Task: estimate the r²SCAN+D3(BJ) result for a ruthenium atom occupying a magnesium lattice site (RuMg) in MgO₃Si post-perovskite (1 in 12).
Answer: ΔE_sub 7.0 eV

Q: What does PBEsol give for a cobalt atom occupying a nickel lattice site (Co(Ni)) in cubic IrNiV₆ (Pm-3, cubic) (1 in 4)?
A: The ΔE_sub is -0.2 eV.

Task: estimate the PET-OMat-S (machine-learned potential) result for a gold atom occupying a silver lattice site (AuAg) in tetragonal Ag₂Pd₉Sc (P4/mmm, tetragonal) (1 in 8).
Answer: ΔE_sub -0.2 eV

Task: estimate the LDA result for a gallium atom occupying a tin lattice site (GaSn) in orthorhombic ordered Sn₀.₁₂₅Ge₀.₂₅Si₀.₆₂₅ (Amm2, orthorhombic) (1 in 4) (remark: doubtful: it includes the strain energy of another functional's geometry).
Answer: ΔE_sub -0.1 eV